Computed values

Formula	Symmetry	System	Method	Remark	Result
aminated monoclinic HfO2(001), with 3.8 bridging NH2 and 3.8 bridging OH per nm²	-	O atom (in CHO2; bonded to C, and to 2 Hf of the surface) of reacted HCOOH (split into CHO2 (on Hf) and H (on N)), coverage 0.95 per nm²	HSE06 ΔSCF on r²SCAN+rVV10 geometries	not checked against measurements; the surface is metastable, as it has a lower form; other products may be lower	O 1s XPS chemical shift referenced to the O atom bonded to C in the free HCOOH molecule -1.74 eV
hydroxylated monoclinic ZrO2(-111), with 4.5 bridging OH per nm²	-	reaction O-H* + Zr(MeCp)2Me(OMe) → O-Zr(MeCp)2(OMe)* + CH4 (first ligand exchange), 1.33 nm² cell	r²SCAN+rVV10	not checked against measurements; includes a rearrangement of the surface	adsorption energy E_ads of the reactant (negative = exothermic) -1.80 eV
Mo (molybdenum)	Im-3m, cubic	substitutional Cu-S pair (both on Mo sites), separated by 3.06 Å, their lattice sites by 3.15 Å, 4 host atoms adjacent to both, 108-site supercell	RPBE on rescaled r²SCAN geometries	the same calculation in r2SCAN missed its lab check on indium's pairs in Cu and Ag	pair binding energy (positive when binding is favorable) 0.235 eV
hydroxylated hexagonal La2O3(0001), with 10.0 OH per nm²	-	reaction O-H* + Zr(NMe2)4 → O-Zr(NMe2)3* + HNMe2 (first ligand exchange), 1.20 nm² cell	r²SCAN+rVV10	-	zero-point correction to E_ads before reaction 0.02 eV; change in zero-point energy from the separated reactants to the separated products 0.07 eV
pristine iridium (111) substrate	-	C atom (in C7H9; bonded to 2 H and 2 C) of the adsorbed product of the step Ru(EtCp)2 → Ru(EtCp)* + EtCp*, adsorbate coverage of 0.98 per nm²	r²SCAN ΔSCF on r²SCAN+rVV10 geometries	not checked against measurements; the product may have lower forms	core-level C 1s binding-energy shift (relative to C bonded to 2 H and 2 C in gaseous Ru(EtCp)2, after adding the adsorbate-free surface's work function) -0.21 eV; initial-state part of the C 1s shift (relative to C bonded to 2 H and 2 C in gaseous Ru(EtCp)2, after adding the adsorbate-free surface's work function) 1.84 eV; final-state (screening) part of the C 1s shift (relative to C bonded to 2 H and 2 C in gaseous Ru(EtCp)2, after adding the adsorbate-free surface's work function) -2.05 eV
7-cation-layer free-standing (0001) slab of hexagonal wurtzite GaN (P63mc)	-	2×2 slab, 3 OH⁻ on the positive face and 3 H⁺ on the negative face, 1 Al on the Ga sublattice per 35 Å² cell, in the outermost cation layer next to the OH⁻-covered face	PBEsol on r²SCAN+rVV10 geometries	not checked against measurements; sensitive to the arrangement of H	E_vac offset change vs. undoped film (P+ face minus P− face) -0.05 eV
Cl diffusion from below toward the Si-terminated (111) facet of C54 TiSi2	-	axes a < b < c, 1.5 Cl atoms/nm², from its most stable site 2.15 to 4.3 Å deep to that on the surface	BEEF-vdW on rescaled rev-vdW-DF2 geometries	not checked against measurements; the clean surface is partly reconstructed; metastable, as a structure with a displaced host atom lies over 1 eV lower; the saddle leads to a state with a displaced host atom; not the effective barrier, as the route passes a lower minimum that would trap the atom	saddle-point energy relative to the initial site, ZPE not included 0.05 eV
O vacancy near the SiO2/polar-Al0.25Ga0.75N interfaces	-	1.1 Å into the amorphous SiO2 from interface 2, the N face, (000-1), of Al0.25Ga0.75N against SiO2, total charge 0, reaction: Si-Si + H2O → Si-OH + H-Si	r²SCAN+rVV10 + transition-state theory with a kT/h prefactor	one path at one site in one model; the bonds that change differ from those named; an end point may not be fully relaxed; more than one step, with one saddle converged; the reactants have a lower arrangement; not checked against measurements	log10 of the ZPE-corrected forward rate constant in s⁻¹ at 125 °C -7.4; log10 of the ZPE-corrected forward rate constant in s⁻¹ at 400 °C 1.1
the reaction MoO2Cl2(g) + 5 SiH2I2(g) → MoSi2(s) + SiCl2(g) + 2 SiO(g) + 5/2 H2(g) + 5 HI(g) + 5 I(g)	-	-	RPBE//rev-vdW-DF2	this method missed its lab check, putting depositions too far uphill	electronic energy change of the reaction, ΔE 13.28 eV; ΔG_rxn (200 °C, each gas at 1 bar) 7.76 eV; ΔG_rxn (300 °C, each gas at 1 bar) 6.69 eV; ΔG_rxn (400 °C, each gas at 1 bar) 5.62 eV
α-cristobalite SiO2(101) with 4.9 single silanols per nm²	-	reaction O-WCl5* + H2O → O-WCl4(OH)* + HCl (co-reactant's ligand exchange; following O-H* + WCl6 → O-WCl5* + HCl; the grafted W is bonded to one O of the surface), 1.63 nm² cell	rev-vdW-DF2//r²SCAN+rVV10	r2SCAN+rVV10 missed its lab check on barriers	intrinsic activation energy (adsorbed state to transition state) 1.21 eV; transition-state energy relative to the separated reactants 0.48 eV; E_a,rev (from adsorbed products) 0.97 eV
the transition state of the gas-phase protolysis Nb(CH3O)5 + N2H4 → Nb(NH2NH)(CH3O)4 + CH3OH	-	singlet path	ωB97X-D3(BJ)	-	breaking Nb–O bond length 2.29 angstrom; Mayer bond order (MBO) of the Nb–O bond being broken 0.46; breaking H–N bond length 1.38 angstrom; Mayer bond order (MBO) of the H–N bond being broken 0.34; length of the forming Nb–N bond 2.18 angstrom; BO_Mayer(Nb–N) of the forming bond 0.75
CH2 adsorbed on Rh(111) precovered with 1.9 (EtCp) per nm²	-	1.57 nm² cell	optB88-vdW//rev-vdW-DF2	the same calculation in rev-vdW-DF2 missed its lab check on clean surfaces	E_form using CH4 gas and H2 gas as references 0.93 eV
α-quartz GeO2	P3121	Br on O's site	DD-RSH-CAM	a further charge may be stable; this method missed its lab check	lowest stable defect charge state -1 e
the gas-phase dissociation SiI(NMe2)2 → Si(NMe2)2 + I	-	-	CCSD(T)//ωB97X-D3(BJ)	not checked against measurements	BDE at 0 K 1.39 eV
a-InZnO (In:Zn = 1:2)	-	O atom (bonded to 4 Zn; 3.40 Å from the defect) at an O vacancy holding one H (charge +1; as H on metal; the missing O was bonded to 2 In and 2 Zn; nearest metals Zn at 1.9 Å, In at 2.1 Å, In at 2.2 Å, Zn at 2.7 Å and Zn at 3.4 Å)	LAK on r²SCAN geometries	such values missed their lab check; a learned potential made the glass; includes a lasting rearrangement of the glass	¹⁷O quadrupolar coupling constant C_Q -3.19 MHz
bare InP (110) surface	-	reaction AsH3(g) → AsH2* + H* (dissociative adsorption; AsH2 goes to the In atom and H to the P atom) at two top atoms that face each other across a trough (bare In and bare P), cell area 1.47 nm²	r²SCAN+rVV10	this method missed its lab check on barriers	intrinsic activation energy (adsorbed state to transition state) 0.29 eV; transition-state energy relative to the separated reactants -0.36 eV; E_a,rev 0.40 eV